Computed values

Task: estimate the r2SCAN ΔSCF on r2SCAN+rVV10 geometries result for an O atom (in a molecule with no bond to the surface; bonded to H and C; donating an H bond to O) of intact adsorbed acetic acid on SiO<sub>2</sub>(101) (α-cristobalite, OSiMe3: 2.4 nm⁻², OH: 2.4 nm⁻²) (coverage 0.61 per nm²) (remark: its lab check passed, but had no case like this; one of several forms of this termination; at best metastable, as a reacted form is lower).
Answer: O 1s core ionization energy (relative to the vacuum level of the surface with no adsorbate, calibrated using one experimental peak) 538.58 eV, O 1s core-level shift with respect to the substrate line 1.31 eV, O 1s XPS shift due to initial-state effects, measured from the substrate's own peak 1.06 eV and final-state component of the O 1s CLS (referenced to the substrate line) 0.25 eV